First-principles data

the reactant complex of the gas-phase abstraction Cu(dmap)2 + CH3 → Cu(CH3N(CH3)CHCH(CH3)O)(dmap) + CH4, singlet; dmap: 1-dimethylamino-2-propoxide
functional: PBE0-D3(BJ)//ωB97X-D3(BJ)
remark: not checked against measurements
ΔH(298 K) relative to separated reactants: -28.1 kJ/mol

the aqueous oxidation of the Si-Si bond of Si(SiH3)F2-SiH3 (a cluster model of silicon) by H2O2, no further explicit waters, etchant at 1 mol/L, one-step oxidation
functional: r2SCAN-D4/SMD//B3LYP-D4
remark: this method missed its lab check; a closed shell was kept, though an open one is lower
overall free-energy barrier ΔG‡ (25 °C, largest climb from the reactants or any earlier minimum): 64.9 kJ/mol
decadic logarithm of the Eyring–Polanyi rate per bond in s⁻¹ at 25 °C with etchant at 1 mol dm⁻³: 1.4

clean Al(111), ordered monolayer of C6H6O (R-OH → RO* + ½ H2, R = phenyl), packing density 4.15 molecules/nm², 2 per supercell
functional: rev-vdW-DF2
remark: this kind of calculation missed its lab check
coating thickness t (highest atom of the surface before coating to highest atom of the monolayer, H ignored): 5.8 Å

4H-SiC (space group P6₃mc, #186), boron at the silicon position complexed with magnesium at the silicon position, 4H polytype, charge -1, spin 1, on the quasi-cubic site of Si and the quasi-cubic site of Si, about C1 symmetry, nucleus: C with 1 B at 1.78 Å and 3 Si at 1.88 to 1.90 Å, 2.63 Å from the atom with the most spin
functional: HSE06
remark: the ground state is unsure
isotropic ¹³C hyperfine coupling constant: 29.4 MHz
axial component b of the carbon-13 hyperfine tensor (A∥ = a + 2b): 4.84 MHz
spin density integrated over the atom's Voronoi cell: 0.098 electrons
atomic s spin population ρs (PAW sphere): 0.010 electrons
atomic p spin population ρp (PAW sphere): 0.055 electrons

2-atom Ir cluster on a single sheet of h-BN, putative global minimum, unreacted with the surface
functional: rev-vdW-DF2
remark: the same calculation in r2SCAN+rVV10 missed its lab check
per-atom dissociation energy of the supported cluster into isolated adatoms: 1.65 eV
ΔE for detaching one adatom to infinite separation on the surface: 3.29 eV

surface of amorphous HfO₂, initially bare, with 0.8 HF per nm² added, recoil ejection of F from the surface, F recoil perpendicular to and away from the surface, site 0.21 Å below the outermost atom, 1 F–Hf surface bond, cell area 1.19 nm², 0 K
functional: r2SCAN molecular dynamics
remark: not checked against measurements; the fragment may still share charge with the slab where its flight was stopped; a learned potential made the glass
recoil energy at the ejection threshold: 7.83 eV
recoil threshold energy normalised by the frozen-atom removal energy: 1.09

a-In–Ga–Zn–O with cation ratio In:Ga:Zn = 2:1:1, In atom (neighbours O at 2.09, 2.13, 2.15, 2.19 and 2.22 Å; H at 1.83 Å; nearest metal Zn at 2.85 Å; 1.83 Å from the defect) at interstitial H (charge -1; as H on metal; nearest metals In at 1.8 Å, In at 1.9 Å, Zn at 2.7 Å, Zn at 3.0 Å and In at 3.2 Å)
functional: HSE06 on r2SCAN geometries
remark: such values missed their lab check, which had only other elements; a learned potential made the glass; usually not the lowest form at this charge
¹¹⁵In NQCC (C_Q): 188 MHz
electric field gradient asymmetry parameter: 0.30

Nb_Ta defect 1.2 Å beneath the Si-terminated (101̄2) surface of TaSi₂
functional: RPBE on rescaled rev-vdW-DF2 geometries
remark: the same calculation in rev-vdW-DF2 missed its lab check on pure metals
E_sub (Nb replacing Ta, solid Nb and Ta as references): -0.26 eV
ΔE_seg (this site minus the equivalent site at 4.2 Å depth): -0.03 eV

amorphous In-Ga-Zn oxide (In:Ga:Zn = 3:2:1), In atom (bonded to 5 O; 3.77 Å from the defect) at an O vacancy (charge +2; the missing O was bonded to 1 In, 1 Ga and 2 Zn; nearest metals Ga at 2.3 Å, Zn at 2.3 Å, Zn at 2.5 Å, In at 2.6 Å and Zn at 3.1 Å)
functional: r²SCAN
remark: not checked against measurements; a learned potential made the glass; without the cell's charged background, about 0.2 eV higher per unit of positive charge; with the core hole its sign may differ
In 1s binding energy shift in the initial-state approximation, relative to the In mean in the pristine film: 0.46 eV
initial-state In 1s core-level binding energy shift relative to the same atom in the defect-free structure: 0.40 eV

otherwise H-covered Si(110), band of the Ge-H stretch of GeH bonded to Ge and two Si (one mode per cell) at the reacting site after the step SiH3CH3(g) → SiH2CH3* + H* (at two bonded surface atoms (bare Ge and bare Ge)), 1.3 nm² cell
functional: r2SCAN+rVV10
remark: not checked against measurements; the product may have lower forms
surface-normal component of the infrared intensity per cell: 14 km/mol

(110)-oriented rutile SnO₂ with a bare surface, ligand transfer O* + CF4 → O-CF3* + F*, which hands F to a top Sn atom (originally bonded to 5 O), periodic surface cell, 1.29 nm² in area
functional: ωB97M-V//r2SCAN+rVV10
remark: not checked against measurements; sensitive to the slab's thickness
pre-reaction adsorption energy, negative for a bound state: -0.48 eV
reaction energy with the separated reactants as the zero of energy: -2.14 eV

amorphous In-Ga-Zn oxide (In:Ga:Zn = 1:4:1), O atom (bonded to 1 In, 1 Ga and 1 Zn at 1.79 to 2.09 Å), defect-free, quenched sample 7
functional: LAK on r2SCAN geometries
remark: such values missed their lab check; a learned potential made the glass
oxygen-17 quadrupolar coupling C_Q: -4.64 MHz

zinc blende GaAs, tellurium at the arsenic position complexed with the gallium vacancy, ground-state configuration in each charge state
functional: DD-r2SCAN
V_rel (q = -2, EF = VBM): -4.3 Å³
relaxation volume of the defect with charge -2, electron chemical potential at the CBM: -40.8 Å³
strain derivative of the defect formation energy, dE_f/dε, for biaxial tension in the (001) plane, q = -2, EF at the VBM: 23 meV/%
rate of change of the formation energy with uniaxial-stress tensile strain along [110], q = -2, Fermi energy at the valence band edge, lowest value over orientations: 5 meV/%
strain coefficient of the formation energy (tension positive) for uniaxial loading along [110] with free lateral relaxation, most positive over orientations, charge -2, Fermi level at EV: 17 meV/%

clean InN(0001̄)-(2×2) with In adatoms, reaction SiH4(g) → SiH3* + H* (dissociative adsorption; SiH3 goes to the N rest atom and H to the In adatom) at an adatom and the nearest rest atom (bare In and bare N), slab model with a 1.30 nm² lateral cell
functional: HSE06-D3(BJ)//r2SCAN+rVV10
remark: r2SCAN+rVV10 missed its lab check on barriers
Ea from the adsorbed state: 0.01 eV
apparent barrier referenced to separated reactants: -0.99 eV
reverse barrier: 2.63 eV
Ea,overall (largest energy increase from any state to a later one): 0.01 eV

ZnInGaO4 (space group R3m), Mn on Zn's site, ordered model, charge +3, 2 unpaired electrons, no free-carrier scattering, 1e20 defects/cm³
functional: r2SCAN + T-matrix and Boltzmann transport
remark: this method missed its lab check on dopants that give free carriers; leaves out scattering by the defect's spin or reorientation; the real, disordered material conducts heat much less well
mode-averaged phonon scattering rate at 0.5 THz due solely to defect-induced mass disorder: 0.00014 ns⁻¹
mode-averaged phonon scattering rate at 1 THz due solely to defect-induced mass disorder: 0.0024 ns⁻¹
mode-averaged phonon scattering rate at 1.5 THz due solely to defect-induced mass disorder: 0.014 ns⁻¹
mode-averaged phonon scattering rate at 2 THz due solely to defect-induced mass disorder: 0.056 ns⁻¹
mode-averaged phonon scattering rate at 3 THz due solely to defect-induced mass disorder: 0.71 ns⁻¹
mode-averaged phonon scattering rate at 4 THz due solely to defect-induced mass disorder: 2.7 ns⁻¹

bilayer of SnSSe (Se-Sn-S from the bottom) on GaSe sliding from AbbA BaC to AbbA CbA stacking, stacking listed bottom to top, anions in uppercase, layers strained to a common in-plane lattice constant
functional: r2SCAN+rVV10
remark: not checked against measurements; the shear stress is rough
peak interlayer shear stress (out of AbbA BaC stacking): 286 MPa